Computed values

At the vdW-DF2 level, Br2 on an otherwise clean Ir(111) surface (coverage 0.98 per nm², reacted: split into 2 × Br (on Ir), 1 Br-Br bond opened) shows a shortest bond from adsorbate Br to surface Ir of 2.73 Å.